DFT results

With r2SCAN, we obtain for a neutral aluminum vacancy defect (v_Al) (next to 8 Al, 1 Nb and 3 Ti) in TiNbWAl9 (space group Cm, #8) (36-atom simulation cell) a DOS near EF (about ±0.4 eV) of 0.309 states/eV per atom.
Calculations on a neutral zirconium antisite on the tantalum site (Zr_Ta) (site 2 of 2) in ZrTa3C4 (space group I4/mmm, #139) (40-atom simulation cell) with PBEsol yield a DOS near EF (about ±0.4 eV) of 0.286 states/eV per atom.
With r²SCAN+rVV10, we obtain for a neutral cobalt vacancy defect (v_Co) (next to 8 Co and 4 Ru) in Ru3Co5 (space group Cmm2, #35) (32-atom simulation cell) a DOS near EF (about ±0.4 eV) of 1.107 states/eV per atom, a spin polarization near the Fermi level of -15.42 %, a net spin magnetization integrated over the cell of 36.2 μ_B and a largest single-site spin moment (m_max) of 1.970 μ_B.
Calculations on fluorine on the nitrogen site (F_N) (next to 3 Mo and 2 Zr) in ZrMoN2 (space group P-6m2, #187) (site fraction 1/16) with LDA yield a DOS near EF (about ±0.4 eV) of 0.438 states/eV per atom.